When Re substituting for Zn in InGaZnO4 (space group R3m) (1 in 4) is calculated with PBEsol (remark: doubtful), the net spin magnetisation per cell is 0.111 μ_B and the maximum spin magnetic moment on a single atom is 0.065 μ_B.

We ran PBEsol+D3(BJ) on a neutral V_Cs center (site 2 of 2) in cesium sodium lithium arsenide Cs2Na3LiAs2 (space group Pm) (32-atom simulation cell) (remark: doubtful) and found that its net spin magnetisation per cell is 0.420 μ_B and its maximum spin magnetic moment on a single atom is 0.042 μ_B.

When a neutral V_Ni center in cobalt iron nickel oxide CoFeNiO4 (space group Imma) (28-atom simulation cell) is calculated with vdW-DF2 (remark: doubtful: the moment doesn't fit the electron count, so bands are partly filled on this k-mesh), the net spin magnetisation per cell is 13.87 μ_B and the maximum spin magnetic moment on a single atom is 3.469 μ_B.

When a neutral V_N center (site 1 of 6) in Mg3Y2Si3N8 (space group Pm) (32-atom simulation cell) is calculated with LDA (remark: doubtful: the moment doesn't fit the electron count, so bands are partly filled on this k-mesh), the net spin magnetisation per cell is 0.886 μ_B and the maximum spin magnetic moment on a single atom is 0.188 μ_B.

We ran PBEsol on an O_F center (10-fold site) in potassium thorium fluoride K2ThF6 (space group P-62m) (doped with 16.7% oxygen) and found that its net spin magnetisation per cell is 1 μ_B and its maximum spin magnetic moment on a single atom is 0.844 μ_B.

When Cl substituting for O (site 1 of 3) in La4Ni3O8 (space group Fmmm) (1 in 16) is calculated with r2SCAN (remark: doubtful: the cells may be in different spin or electronic states, so their differences needn't come from the stated change), the net spin magnetisation per cell is 4.973 μ_B.

When a Co_Li center in lithium calcium gallium nitride LiCaGaN2 (space group P21/c) (doped with 25% cobalt) is calculated with r2SCAN, the net spin magnetisation per cell is 2 μ_B and the maximum spin magnetic moment on a single atom is 1.756 μ_B.

When a neutral V_Cl center in lithium chloride LiCl (space group P63/mmc) (48-atom simulation cell) is calculated with WC, the net spin magnetisation per cell is 1 μ_B and the maximum spin magnetic moment on a single atom is 0.015 μ_B.

When a neutral V_F center (1-fold site) in Pb7F12Cl2 (space group P-6) (42-atom simulation cell) is calculated with r2SCAN, the net spin magnetisation per cell is 1 μ_B and the maximum spin magnetic moment on a single atom is 0.120 μ_B.

We ran r2SCAN+rVV10 on a Ru_Fe center in eldfellite (NaFeS2O8) (site fraction 1/4) (remark: not the ground state) and found that its net spin magnetisation per cell is 16 μ_B and its maximum spin magnetic moment on a single atom is 4.064 μ_B.

When a neutral Vac_Hf center in hafnium zirconium vanadium sulfide HfZrVS6 (space group R3) (36-atom simulation cell) is calculated with PBEsol, the net spin magnetisation per cell is 0.000 μ_B and the maximum spin magnetic moment on a single atom is 0.000 μ_B.

We ran r2SCAN on Ge substituting for Bi in PbBiO2Cl (space group P21/m) (1 in 8) and found that its net spin magnetisation per cell is 1 μ_B and its maximum spin magnetic moment on a single atom is 0.186 μ_B.

We ran r2SCAN+D4 on a P_O center in delafossite CuAlO2 (space group R-3m) (site fraction 1/14) and found that its net spin magnetisation per cell is 1 μ_B and its maximum spin magnetic moment on a single atom is 0.231 μ_B.

We ran mBEEF on a Pb_Ag center in AgCuAsO4 (space group I-4) (site fraction 1/4) and found that its net spin magnetisation per cell is 3 μ_B and its maximum spin magnetic moment on a single atom is 0.570 μ_B.

When F substituting for O (site 2 of 2) in Na2TiTeO6 (space group R3) (1 in 18) is calculated with PBEsol, the net spin magnetisation per cell is 0.995 μ_B and the maximum spin magnetic moment on a single atom is 0.140 μ_B.

When Ge-site vanadium in GeAs2Te4 (space group R-3m) (site fraction 1/4) is calculated with rVV10, the net spin magnetisation per cell is 3 μ_B and the maximum spin magnetic moment on a single atom is 2.506 μ_B.